* fluorinated α-Al₂O₃(0001) with 10.2 F/nm², reaction Al* + 3 F* + H2(g) → Al vacancy + AlHF2(g) + HF(g) at a top Al atom (originally bonded to 3 F and 3 O), with surface reconstruction, 1.37 nm² surface cell: r2SCAN+rVV10 (remark: this method missed its lab check on which materials etch; the starting site has a lower form; the surface has many rebuilt forms, and lower ones may exist) overall reaction energy per atom removed 6.35 eV
* short-circuited Hf(0001)/Hf₀.₅Zr₀.₅O₂(001)/Hf(0001) capacitor with a polar Pca2_1 film, cation-ordered monodomain film of 8 cation layers, hcp Hf electrodes strained to the film lattice, sharp interfaces, P relative to cubic fluorite: PBEsol with a finer k-mesh on r2SCAN+rVV10 geometries (remark: the same calculation in HSE06 missed its lab check; the electrode is strained by up to 5.1%) electron barrier (interface that the polarization points away from) 0.79 eV, electron barrier (interface that the polarization points toward) 1.18 eV, hole barrier (interface that the polarization points away from) 3.26 eV, hole barrier (interface that the polarization points toward) 2.88 eV
* SiHN(C(CH₃)(NCH₃))(CH₃)* → Me-amd* + SiH* on the Co/Si-terminated CoSi(100) surface, Me-amd: N,N'-dimethylacetamidinate: harmonic transition-state theory on RPBE//rev-vdW-DF2 log10 of the forward rate constant in s⁻¹ (200 °C) 12.6, log10 of the forward rate constant in s⁻¹ (300 °C) 12.6, log10 of the forward rate constant in s⁻¹ (400 °C) 12.7, log10 of the backward rate constant in s⁻¹ (300 °C, per site at unit coverages) 7.8
* OH-terminated amorphous HfO₂ (6.7 OH nm⁻²), reaction O-H* + Hf(NMe2)4 → O-Hf(NMe2)3* + HNMe2 (Hf(NMe2)4 = tetrakis(dimethylamido)hafnium) at a full inhibitor layer of pivalic acid (bound by tBuCOOH + OH* → C5H9O2* + H2O; 3.3 per nm²), supercell area 1.19 nm², p_gas = 10 Pa: transition-state theory on optB88-vdW//r2SCAN+rVV10 (remark: not checked against measurements; a surface atom is drawn up, over an unknown barrier; an unconfirmed saddle; one patch of a glass that a learned potential made; with estimated vibrations) Arrhenius activation energy of the reaction from the adsorbed state (250 °C) 2.38 eV, log10 of the rate constant of the reaction from the adsorbed state in s⁻¹ (250 °C) -13.0, log10 of the reverse rate constant in s⁻¹ (250 °C) 7.2, log10 of the reaction probability per collision (250 °C) -24.9